formula; symmetry; system; functional; remark; result
amorphous phase of In-Ga-Zn-O with 1:1:4 cation stoichiometry; -; "Zn atom (with a share of the trapped electrons; neighbours O at 1.99, 1.99 and 2.10 Å; nearest metal In at 2.63 Å; 2.35 Å from the defect) at interstitial H (charge -1; as a hydroxyl; nearest metals Zn at 2.3 Å, Zn at 2.7 Å, Zn at 2.7 Å, Ga at 2.8 Å and In at 2.8 Å)"; HSE06 ΔSCF on r²SCAN geometries; "not checked against measurements; a learned potential made the glass; metals trap two of the electrons, and in HSE06 such forms are almost never as stable as charge +1; includes a lasting rearrangement of the glass; without the cell's charged background, about 0.2 eV higher per unit of positive charge"; Zn 2p XPS binding energy shift vs. the mean over Zn atoms in the defect-free film 0.32 eV
reaction Si3H8* → SiH3SiH2SiH2* + H* on Si-terminated IrSi(011) (axes b < a < c) precovered with 2.5 CH2CHCH2 per nm²; -; in-plane cell area 1.57 nm²; harmonic transition-state theory on rev-vdW-DF2; "this method missed its lab check on clean surfaces' barriers; it may split as it lands; the saddle has no imaginary mode on a rigid slab; the layer rearranges into a higher form than its reference, and a lower one may exist; the saddle is mainly another motion than the bond's breaking"; "decadic logarithm of the forward rate coefficient in s⁻¹ at 200 °C 7.4; decadic logarithm of the forward rate coefficient in s⁻¹ at 300 °C 8.3; decadic logarithm of the forward rate coefficient in s⁻¹ at 400 °C 8.9"
theta-Al2O3; -; H_i–Va_Al center, +1 charge state, spin-3/2, at the Al site with 4 O neighbors at an average distance of 1.77 Å, near-Cs symmetry; DD-PBE0 on HSE06 geometries; -; "integrated spin density summed over all Al sites -0.07 electrons; integrated spin density summed over all H sites 0.00 electrons; integrated spin density summed over all O sites 3.07 electrons"
wurtzite GaN; P63mc; Be on Ga's site next to Ca on Ga's site, charge -1, spin 1/2, about C1 symmetry, nucleus: Be with 4 N at 1.79 to 1.81 Å, part of the defect, 1.8 Å from the atom with the most spin; r²SCAN on HSE06 geometries; -; "⁹Be Fermi contact parameter 5.07 MHz; ⁹Be anisotropic hyperfine parameter b (A∥ = a + 2b) -0.91 MHz; CQ(⁹Be) 0.33 MHz; Voronoi spin population of the atom -0.009 electrons"
amorphous SiO2 with one OH group per six Si atoms (Si36O75H6 model); -; reaction Si-O + H2S → Si-SH + H-O of one molecule with one Si-O bond, a single typical 1.61 Å bond between the attacked Si (bound to 4 O) and the leaving O (bound to 2 Si, bond angle 150°); transition-state theory on r²SCAN+rVV10; "not checked against measurements; the glass is a bond-switching model; may be several orders of magnitude too high; no tunnelling or back reaction"; "intrinsic rate constant at 25 °C with the molecule in place at the bond (log10 of the value in s⁻¹) -34.5; log10 of the number of reactions per bond per second at 25 °C when equilibrated with the gas at 1 bar -34.6"
ZrHfO4; Pc, #7; Ga_Hf–C_O center, polar orthorhombic phase, Hf and Zr in alternate (001) planes, charge +1, at a 4-fold site of O, C1 symmetry, local vibrational mode: the highest of 2; PBEsol at r²SCAN's lattice; its lab check passed, but had no case like this; ν_harm 940 1/cm
reaction TaCp2(NH)* → TaCp(NH)* + (Cp)* on N-terminated ε-TaN(10-11); -; -; RPBE//rev-vdW-DF2; this method puts whole depositions too far uphill; reaction energy for separately adsorbed reactants and products -0.75 eV
AlN; -; Ge_Al–B_Al center, charge state +1; DFT (r2SCAN); -; "q_Bader(Al) for one atom 3.8 Å from the defect center 2.41 e; ⟨q_Bader⟩ over 2 Al atoms at 4.0 Å from the defect centre 2.41 e; ⟨q_Bader⟩ over 2 Al atoms at 4.3 Å from the defect centre 2.41 e"